compound  symmetry  theory  result
tetragonal MgMnGa4Se8 (magnesium manganese gallium selenide)  P-4  r²SCAN+rVV10  single-axis rms displacement u_rms (Mg, 0 K) 0.060 Å; single-axis rms displacement u_rms (Mn, 0 K) 0.051 Å; single-axis rms displacement u_rms (Ga, 0 K) 0.045 Å; single-axis rms displacement u_rms (Se, 0 K) 0.045 Å
GdNbO4  P2/c  r2SCAN  single-axis rms displacement u_rms (Gd, 0 K) 0.030 Å; single-axis rms displacement u_rms (Nb, 0 K) 0.032 Å; single-axis rms displacement u_rms (O, 0 K) 0.055 Å
rhombohedral ScCrN2 (scandium chromium nitride)  R-3m  r2SCAN  single-axis rms displacement u_rms (Sc, 0 K) 0.037 Å; single-axis rms displacement u_rms (Cr, 0 K) 0.036 Å; single-axis rms displacement u_rms (N, 0 K) 0.049 Å
orthorhombic Li2VBr4 (lithium vanadium bromide)  Cmmm  r²SCAN+U  single-axis rms displacement u_rms (Li, 0 K) 0.112 Å; single-axis rms displacement u_rms (V, 0 K) 0.048 Å; single-axis rms displacement u_rms (Br, 0 K) 0.049 Å
CaZrO3  R3c  r2SCAN  single-axis rms displacement u_rms (Ca, 0 K) 0.047 Å; single-axis rms displacement u_rms (Zr, 0 K) 0.032 Å; single-axis rms displacement u_rms (O, 0 K) 0.057 Å
cubic Ta4Fe2N (tantalum iron nitride)  Fd-3m  r2SCAN  single-axis rms displacement u_rms (Ta, 0 K) 0.027 Å; single-axis rms displacement u_rms (Fe, 0 K) 0.038 Å; single-axis rms displacement u_rms (N, 0 K) 0.048 Å
monoclinic BaLa2RuO7 (barium lanthanum ruthenium oxide)  P21/c  r2SCAN  single-axis rms displacement u_rms (Ba, 0 K) 0.038 Å; single-axis rms displacement u_rms (La, 0 K) 0.034 Å; single-axis rms displacement u_rms (Ru, 0 K) 0.031 Å; single-axis rms displacement u_rms (O, 0 K) 0.061 Å
orthorhombic Sr6Co(CN2)2N3  P21212  r2SCAN  single-axis rms displacement u_rms (Sr, 0 K) 0.042 Å; single-axis rms displacement u_rms (Co, 0 K) 0.043 Å; single-axis rms displacement u_rms (C, 0 K) 0.060 Å; single-axis rms displacement u_rms (N, 0 K) 0.068 Å
monoclinic TiVO4 (titanium vanadium oxide)  Cm  r²SCAN+U  single-axis rms displacement u_rms (Ti, 0 K) 0.039 Å; single-axis rms displacement u_rms (V, 0 K) 0.037 Å; single-axis rms displacement u_rms (O, 0 K) 0.056 Å
gray As  -  r²SCAN+rVV10  single-axis rms displacement u_rms (As, 0 K) 0.044 Å
pyrite CuTe2  -  r2SCAN  single-axis rms displacement u_rms (Cu, 0 K) 0.055 Å; single-axis rms displacement u_rms (Te, 0 K) 0.041 Å
defect chalcopyrite HgAl2Se4  I-4  r2SCAN  single-axis rms displacement u_rms (Hg, 0 K) 0.043 Å; single-axis rms displacement u_rms (Al, 0 K) 0.053 Å; single-axis rms displacement u_rms (Se, 0 K) 0.045 Å
orthorhombic ZnAlCrO4 (zinc aluminum chromium oxide)  Imma  r²SCAN+U  single-axis rms displacement u_rms (Zn, 0 K) 0.039 Å; single-axis rms displacement u_rms (Al, 0 K) 0.042 Å; single-axis rms displacement u_rms (Cr, 0 K) 0.035 Å; single-axis rms displacement u_rms (O, 0 K) 0.049 Å
tetragonal Cu6TaVS8 (copper tantalum vanadium sulfide)  P-4m2  r2SCAN  single-axis rms displacement u_rms (Cu, 0 K) 0.050 Å; single-axis rms displacement u_rms (Ta, 0 K) 0.030 Å; single-axis rms displacement u_rms (V, 0 K) 0.039 Å; single-axis rms displacement u_rms (S, 0 K) 0.050 Å
hexagonal Y3MnAlS7 (yttrium manganese aluminum sulfide)  P63  r2SCAN  single-axis rms displacement u_rms (Y, 0 K) 0.042 Å; single-axis rms displacement u_rms (Mn, 0 K) 0.049 Å; single-axis rms displacement u_rms (Al, 0 K) 0.051 Å; single-axis rms displacement u_rms (S, 0 K) 0.051 Å
tetragonal MgCdTe2 (magnesium cadmium telluride)  P-4m2  r²SCAN+rVV10  single-axis rms displacement u_rms (Mg, 0 K) 0.064 Å; single-axis rms displacement u_rms (Cd, 0 K) 0.049 Å; single-axis rms displacement u_rms (Te, 0 K) 0.044 Å
trigonal MnInGaF6 (manganese indium gallium fluoride)  P312  r²SCAN+U  single-axis rms displacement u_rms (Mn, 0 K) 0.052 Å; single-axis rms displacement u_rms (In, 0 K) 0.057 Å; single-axis rms displacement u_rms (Ga, 0 K) 0.046 Å; single-axis rms displacement u_rms (F, 0 K) 0.072 Å
orthorhombic Sc3CoC4 (scandium cobalt carbide)  Immm  r2SCAN  single-axis rms displacement u_rms (Sc, 0 K) 0.039 Å; single-axis rms displacement u_rms (Co, 0 K) 0.037 Å; single-axis rms displacement u_rms (C, 0 K) 0.053 Å
orthorhombic LaAsTe  Pnma  r²SCAN+rVV10  single-axis rms displacement u_rms (La, 0 K) 0.035 Å; single-axis rms displacement u_rms (As, 0 K) 0.043 Å; single-axis rms displacement u_rms (Te, 0 K) 0.038 Å
Mg2HgZnS4  I-42m  r2SCAN  single-axis rms displacement u_rms (Mg, 0 K) 0.060 Å; single-axis rms displacement u_rms (Hg, 0 K) 0.044 Å; single-axis rms displacement u_rms (Zn, 0 K) 0.049 Å; single-axis rms displacement u_rms (S, 0 K) 0.053 Å
SrMg2FeH8  P-3m1  r2SCAN  single-axis rms displacement u_rms (Sr, 0 K) 0.043 Å; single-axis rms displacement u_rms (Mg, 0 K) 0.056 Å; single-axis rms displacement u_rms (Fe, 0 K) 0.039 Å; single-axis rms displacement u_rms (H, 0 K) 0.138 Å
BaB2S4  Cc  r2SCAN  single-axis rms displacement u_rms (Ba, 0 K) 0.045 Å; single-axis rms displacement u_rms (B, 0 K) 0.060 Å; single-axis rms displacement u_rms (S, 0 K) 0.056 Å
rhombohedral Ba2NCl  R-3m  r²SCAN+rVV10  single-axis rms displacement u_rms (Ba, 0 K) 0.040 Å; single-axis rms displacement u_rms (N, 0 K) 0.079 Å; single-axis rms displacement u_rms (Cl, 0 K) 0.063 Å
orthorhombic intermetallic NbPt2  Immm  r2SCAN  single-axis rms displacement u_rms (Nb, 0 K) 0.033 Å; single-axis rms displacement u_rms (Pt, 0 K) 0.028 Å
tetragonal PrCo2Ge2 (praseodymium cobalt germanide)  I4/mmm  r2SCAN  single-axis rms displacement u_rms (Pr, 0 K) 0.034 Å; single-axis rms displacement u_rms (Co, 0 K) 0.041 Å; single-axis rms displacement u_rms (Ge, 0 K) 0.039 Å
rhombohedral MgMn(CO3)2  R-3  r²SCAN+U  single-axis rms displacement u_rms (Mg, 0 K) 0.051 Å; single-axis rms displacement u_rms (Mn, 0 K) 0.044 Å; single-axis rms displacement u_rms (C, 0 K) 0.049 Å; single-axis rms displacement u_rms (O, 0 K) 0.057 Å
tetragonal Fe3AlSi2 (iron aluminum silicide)  P4/mmm  r2SCAN  single-axis rms displacement u_rms (Fe, 0 K) 0.036 Å; single-axis rms displacement u_rms (Al, 0 K) 0.044 Å; single-axis rms displacement u_rms (Si, 0 K) 0.044 Å
VOBr  Pmmn  r²SCAN+U+rVV10  single-axis rms displacement u_rms (V, 0 K) 0.040 Å; single-axis rms displacement u_rms (O, 0 K) 0.053 Å; single-axis rms displacement u_rms (Br, 0 K) 0.048 Å
Ca2ScMoO6  P21/c  r²SCAN+U  single-axis rms displacement u_rms (Ca, 0 K) 0.049 Å; single-axis rms displacement u_rms (Sc, 0 K) 0.040 Å; single-axis rms displacement u_rms (Mo, 0 K) 0.031 Å; single-axis rms displacement u_rms (O, 0 K) 0.057 Å
monoclinic Ba3CuPtO6 (barium copper platinum oxide)  C2/c  r2SCAN  single-axis rms displacement u_rms (Ba, 0 K) 0.036 Å; single-axis rms displacement u_rms (Cu, 0 K) 0.041 Å; single-axis rms displacement u_rms (Pt, 0 K) 0.026 Å; single-axis rms displacement u_rms (O, 0 K) 0.058 Å
V2O3F  Cmcm  r²SCAN+U  single-axis rms displacement u_rms (V, 0 K) 0.038 Å; single-axis rms displacement u_rms (O, 0 K) 0.055 Å; single-axis rms displacement u_rms (F, 0 K) 0.059 Å
tetragonal Ba2ZnGe2O7  P-421m  r2SCAN  single-axis rms displacement u_rms (Ba, 0 K) 0.038 Å; single-axis rms displacement u_rms (Zn, 0 K) 0.043 Å; single-axis rms displacement u_rms (Ge, 0 K) 0.037 Å; single-axis rms displacement u_rms (O, 0 K) 0.061 Å